Calculated properties

When Ti(N(CH3)2)4 adsorbed on Al-terminated γ-TiAl(110) is calculated with rev-vdW-DF2 (remark: this method missed its lab check on binding energies), the harmonic free energy of adsorption at 10 Pa (200 °C) is 0.28 eV, the harmonic free energy of adsorption at 10 Pa (300 °C) is 0.66 eV and the harmonic free energy of adsorption at 10 Pa (400 °C) is 1.02 eV.
When a neutral Sb atom on Si's site in clean Si(001)-2×1, with its top two layers of Ge (2.36 nm² cell) is calculated with RPBE//r²SCAN+rVV10 (remark: r2SCAN+rVV10 missed its lab check; may include the trapping of the dopant's carrier), the segregation energy from the ninth atomic layer to the third atomic layer (between the dimer rows) (negative if favourable) is -0.47 eV, the segregation energy from the ninth atomic layer to the fourth atomic layer (between the dimer rows) (negative if favourable) is -0.35 eV, the segregation energy from the ninth atomic layer to the fourth atomic layer (under a dimer row) (negative if favourable) is -0.19 eV and the segregation energy from the ninth atomic layer to the sixth atomic layer (negative if favourable) is -0.17 eV.
We ran RPBE on Mg on Co's site next to a vacancy of Co in hcp Co [P63/mmc] (in the lowest form on its migration path) (remark: a rival form or path lies close; this method missed its lab check) and found that its relaxation volume is 2.4 Å³.
We ran r2SCAN on a perfect crystal of C11b WSi2 (pulled normal to (101) at 0 K with the lateral lattice held and no shear, in its smallest cell, which allows no slip) and found that its mean lateral stress (at the highest normal stress, tension positive) is 15.5 GPa.